- Ti(NH<sub>3</sub>)Cl<sub>4</sub>(a) → TiCl<sub>4</sub>(a) + NH<sub>3</sub>(a), TiN(100), N/Ti termination: RPBE//rev-vdW-DF2 (remark: only an estimate, as no saddle converged) activation energy from the adsorbed reactant 0.59 eV
- the reaction Rh(acac)(cod)* → Rh(cyclo[CH2CH2CHCHCH2CHCHCH])(acac)* + H* on Rh(111) precovered with 0.6 acac per nm², 1.57 nm² cell, acac: acetylacetonate, cod: 1,5-cyclooctadiene: rev-vdW-DF2 (remark: this method missed its lab check on clean surfaces' barriers) activation energy from the adsorbed reactant 0.70 eV, saddle-point energy with respect to the gaseous reactant -1.96 eV, ΔE<sub>TS</sub> relative to the clean surface (gas-phase reference for both) -0.01 eV
- the reaction CH3CCH2* → CH3CCH* + H* on Al-terminated Al3Ti(110): rev-vdW-DF2 (remark: this method missed its lab check) activation energy from the adsorbed reactant 0.46 eV
- Si(CH3)2(ads) → SiCH3(ads) + CH3(ads) on Cu(111): RPBE//rev-vdW-DF2 activation energy from the adsorbed reactant 1.15 eV
- elementary step CH<sub>2</sub>NH* → CH<sub>2</sub>N* + H* on the Ni-terminated (100) surface of δ-Ni<sub>2</sub>Si (axes b < a < c): optB88-vdW//rev-vdW-DF2 (remark: the same calculation in rev-vdW-DF2 missed its lab check) activation energy from the adsorbed reactant 1.29 eV, saddle-point energy with respect to the gaseous reactant -0.19 eV
- the reaction PF* → F* + P* on Al/Ni-terminated NiAl(110): rev-vdW-DF2 (remark: this method missed its lab check; the saddle is mainly another motion than the bond's breaking) activation energy from the adsorbed reactant 0.53 eV
- elementary step SiFN(CH<sub>3</sub>)<sub>2</sub>* → SiN(CH<sub>3</sub>)<sub>2</sub>* + F* on Si-terminated MoSi<sub>2</sub>(10-11) (hexagonal phase): RPBE//rev-vdW-DF2 activation energy from the adsorbed reactant 0.65 eV
- SiCl<sub>2</sub>F* → SiCl<sub>2</sub>* + F* on the Ni/Si-terminated NiSi(010) surface (lattice parameters b < a < c): r2SCAN+rVV10//rev-vdW-DF2 (remark: the same calculation in rev-vdW-DF2 missed its lab check) activation energy from the adsorbed reactant 0.53 eV
- the reaction CH3C(CH)N* → CH3C(C)N* + H* on Co(0001): r2SCAN+rVV10//rev-vdW-DF2 (remark: the same calculation in rev-vdW-DF2 missed its lab check) activation energy from the adsorbed reactant 0.91 eV
- loss of one H atom from adsorbed BHBr to the Mo(321) surface, leaving BBr* and H*: rev-vdW-DF2 (remark: this method missed its lab check; the barrier may be too low, as DFT didn't follow the whole path) activation energy from the adsorbed reactant 0.41 eV
- loss of one H atom from adsorbed CH<sub>3</sub>C to the Ni(111) surface, leaving CH<sub>2</sub>C* and H*: RPBE//rev-vdW-DF2 activation energy from the adsorbed reactant 1.11 eV
- CH<sub>3</sub>CH* → CH<sub>3</sub>C* + H* on the Si-terminated NbSi<sub>2</sub>(10-12) surface: optB88-vdW//rev-vdW-DF2 (remark: the same calculation in rev-vdW-DF2 missed its lab check) activation energy from the adsorbed reactant 0.53 eV
- IrF* → Ir* + F* on O-precovered Ir(111) (7.8 O/nm²), supercell area of 1.03 nm²: optB88-vdW//rev-vdW-DF2 (remark: the same calculation in rev-vdW-DF2 missed its lab check on clean surfaces' barriers; the barrier may be too high, as the path starts above the reactants' lowest state) activation energy from the adsorbed reactant 0.88 eV, E<sub>a</sub>,rev (from separately adsorbed products) 0.74 eV, ΔE<sub>TS</sub> relative to the clean surface (gas-phase reference for both) 0.55 eV
- loss of one H atom from adsorbed CH<sub>2</sub>C(C)C(CH<sub>3</sub>)CO to the Ru(10-15) surface, leaving CHC(C)C(CH<sub>3</sub>)CO* and H*: rev-vdW-DF2 (remark: this method missed its lab check; the barrier may be far too high, as the path may not begin at the reactant's lowest pose) activation energy from the adsorbed reactant 0.94 eV
- elementary step *Al(acac)I → *AlI + *acac over Al/Sc-terminated Al<sub>3</sub>Sc(111), acac: acetylacetonate: optB88-vdW//rev-vdW-DF2 (remark: the same calculation in rev-vdW-DF2 missed its lab check; DFT didn't follow the whole path) activation energy from the adsorbed reactant 0.97 eV
- bond scission in CHC* to give CH* and C* on a β-Mo<sub>2</sub>N(001) slab terminated by Mo and N atoms: optB88-vdW//rev-vdW-DF2 (remark: the same calculation in rev-vdW-DF2 missed its lab check; the saddle has no imaginary mode on a rigid slab; a much lower path may exist) activation energy from the adsorbed reactant 1.69 eV
- the reaction HCHO* → HCO* + H* on Si-terminated tetragonal WSi2(112): optB88-vdW//rev-vdW-DF2 (remark: the same calculation in rev-vdW-DF2 missed its lab check) activation energy from the adsorbed reactant 1.20 eV, saddle-point energy with respect to the gaseous reactant -0.70 eV
- CH<sub>3</sub>C(CH<sub>2</sub>)NH<sub>2</sub>* → CH<sub>2</sub>C(CH<sub>2</sub>)NH<sub>2</sub>* + H* on the Si-terminated CoSi<sub>2</sub>(111) surface: RPBE//rev-vdW-DF2 activation energy from the adsorbed reactant 0.92 eV, saddle-point energy with respect to the gaseous reactant 0.56 eV
- SiF<sub>2</sub>N(CH<sub>3</sub>)<sub>2</sub>(a) → N(CH<sub>3</sub>)<sub>2</sub>(a) + SiF<sub>2</sub>(a) at the Si-terminated NiSi<sub>2</sub>(111) surface: rev-vdW-DF2 (remark: this method missed its lab check) activation energy from the adsorbed reactant 0.60 eV
- reaction SiCl2I* → SiCl2* + I* on Si-terminated ZrSi2(021) (axes c < a < b): optB88-vdW//rev-vdW-DF2 (remark: the same calculation in rev-vdW-DF2 missed its lab check) activation energy from the adsorbed reactant 0.10 eV
- SiF<sub>2</sub>I* → SiF<sub>2</sub>* + I* step on the Si-terminated PtSi(011) slab (axes b < a < c): rev-vdW-DF2 (remark: this method missed its lab check) activation energy from the adsorbed reactant 0.07 eV
- TiSi(210) surface reaction SiBrCl<sub>3</sub>* → SiBrCl<sub>2</sub>* + Cl* (Si-terminated slab, cell edges b < c < a): r2SCAN+rVV10//rev-vdW-DF2 (remark: the same calculation in rev-vdW-DF2 missed its lab check) activation energy from the adsorbed reactant 0.46 eV, saddle-point energy with respect to the gaseous reactant -0.22 eV
- HCN* → CH* + N* on the Si/Ti-terminated C54-TiSi<sub>2</sub>(131) surface (lattice parameters a < b < c): RPBE//rev-vdW-DF2 (remark: the surface itself rearranges) activation energy from the adsorbed reactant 0.68 eV
- the reaction RuH(PF3)* → RuH* + PF3* on Al-terminated RuAl(100): r2SCAN+rVV10//rev-vdW-DF2 (remark: the same calculation in rev-vdW-DF2 missed its lab check) activation energy from the adsorbed reactant 1.97 eV